| compound | case | theory | remark | result |
|---|---|---|---|---|
| freestanding (001)-oriented HfO2 thin film 6 cation layers thick, cut from the ferroelectric orthorhombic Pca2_1 phase | c as polar axis, F⁻ addition and O → F exchange on the (+) and (−) surfaces respectively, 2 each per 26 Å² cell, surface polarity as cut | one-shot HSE06 on r2SCAN+rVV10 orbitals and geometries | not checked against measurements; the film left that phase as it relaxed, and what it became depends on the search | excess energy per surface area (mean of both faces, relative to the crystal and free HF and H2O at 0 K) -0.257 J/m²; energy relative to the bulk monoclinic (P21/c) phase and free HF and H2O at 0 K 1.8 meV per cation |
| a free-standing (101) film of 8 cation layers cut from polar orthorhombic (Pca21) ZrO2 | polar axis c, with 1 H2O taken up on each face per 37 Å² cell | one-shot HSE06 on r2SCAN+rVV10 orbitals and geometries | not checked against measurements; includes the effect of the field from its faces' net charge; it may have no barrier to the lower form; only metastable | excess energy per surface area (mean of both faces, relative to the crystal and free H2O at 0 K) 0.990 J/m²; energy relative to the bulk monoclinic (P21/c) phase and free H2O at 0 K 348.8 meV per cation |
| freestanding (111)-oriented Hf0.5Zr0.5O2 thin film 5 cation layers thick, cut from the ferroelectric orthorhombic Pca2_1 phase | polar axis c, Hf and Zr in alternate planes, with 1 × (3 O replaced by 2 N) on each face per 45 Å² cell | r2SCAN on r2SCAN+rVV10 geometries | not checked against measurements; includes the effect of the field from its faces' net charge | excess energy per surface area (mean of both faces, relative to the crystal and free NH3 and H2O at 0 K) 3.161 J/m²; energy relative to the bulk monoclinic (P21/c) phase and free NH3 and H2O at 0 K 950.1 meV per cation; energy change from the bare film (per 3 O replaced by 2 N, taking up NH3 and giving off H2O, negative if favorable) 4.950 eV |